Simulation summary

The (10-11) surface of Ca4Pt3 [R-3m] (8.3 Å film) was studied in GGA-PBEsol, where its work function equals 2.45 eV.
Within MS-PBEl, a (100) slab of Nb2WSi2 (niobium tungsten silicide) [P4/mbm, No. 127] (9.8 Å thick layer) is found to have a work function of 4.26 eV.